Simulation summary

compound; space group; method; B0 [GPa]
AlF6KRb2; Fm-3m; r2SCAN meta-GGA; 45
Pr2Fe2O3S2; I4/mmm; r2SCAN meta-GGA; 96
PdPt3Zr4; Pm; r2SCAN meta-GGA; 169
CuSe7SiTb3; P6_3; r2SCAN meta-GGA; 62